* ZrVGe$_2$ (Pbam): r2SCAN meta-GGA theoretical band gap 0.00 eV
* Al$_2$Hf$_3$N$_5$ (R3m): r2SCAN meta-GGA theoretical band gap 0.00 eV
* Cs$_2$KOsO$_6$ (Fmm2): HSE06 hybrid DFT theoretical band gap 2.64 eV
* Mn$_3$VTe$_4$ (P6$_3$/mmc): r²SCAN+rVV10 theoretical band gap 0.89 eV
* Lu2MgTaO5N (Pc): r²SCANh theoretical band gap 4.97 eV
* CeTiO4 (C2/c): r2SCAN meta-GGA theoretical band gap 1.96 eV
* SnVO3F (Pca21): r²SCAN+rVV10 theoretical band gap 0.66 eV
* Mn$_2$SiO$_6$ (P4$_2$/mnm): HSE06 hybrid DFT theoretical band gap 2.18 eV
* FrFe$_2$Cl$_7$ (Pnma): r²SCAN+U theoretical band gap 1.94 eV
* InGeF$_7$ (P2$_1$), without spin polarization: r²SCAN+U+rVV10 theoretical band gap 4.40 eV
* ThFe$_2$GeSi (I4mm): r2SCAN meta-GGA theoretical band gap 0.00 eV
* Nb3Ge5 (P21/c): r2SCAN meta-GGA theoretical band gap 0.00 eV
* Cu$_2$Ni$_2$O$_5$ (C2/m): r²SCAN+U theoretical band gap 0.50 eV
* YSi$_2$N$_3$ (C2/m): r2SCAN meta-GGA theoretical band gap 2.01 eV
* Li3Mg2Ni2RuO8 (Cmm2): r²SCANh theoretical band gap 1.28 eV
* ErFe3N4 (P4/mmm): r2SCAN meta-GGA (remark: 4f levels left out) theoretical band gap 0.00 eV